Computed values

In3GaP3Sb (Pmm2, No. 25) was studied in DFT (PBEsol), where its cell parameter a equals 4.170 Å, its unit-cell parameter b equals 8.414 Å, its lattice constant c equals 5.895 Å, its ρ equals 5.049 g/cc, its average distance from each atom to its closest neighbor equals 2.502 Å and its d_min(Sb–first shell) equals 2.746 Å.
Within DFT (PBE), Mg4ZnS5 (I4/m, No. 87) is found to have a stiffness matrix element C33 of 138.1 GPa, a stiffness matrix element C44 of 53.42 GPa, a Poisson's ratio (Hill) of 0.233, an aggregate compressional wave velocity VP of 6.851 km s⁻¹, a polycrystalline shear wave velocity of 4.043 km s⁻¹ and a Debye temperature ΘD from the average sound velocity of 512.8 K.
Cs2AgFe3F12 (C2/m) was studied in PBE+U, where its E_f equals -2.65 eV/atom.
MnFePd3Co3 (P2/m) was studied in AM05, where its net magnetization equals 1.54 Bohr magnetons per atom.
A nanosheet of Sc2Se2Te was studied in DFT (PBEsol), where its electron affinity (EA) equals 4.69 eV.
Ce2GdO3 (P-3m1, No. 164) was studied in SevenNet-0 (machine-learned potential), where its cell volume per atom equals 15.1 Å³/atom.
Within DFT (PBE), MnMg2S3 (I-4m2, No. 119) is found to have an average electron effective mass of 2.18 m_e.
Within PET-OMat-S (machine-learned potential), K2MoCl3Br3 (R3m, No. 160) (-1.5% uniaxial deformation along [0001]) is found to have an energy relative to the unstrained structure of 0.401 meV/atom and a uniaxial stress σ (positive in tension) of -0.272 GPa.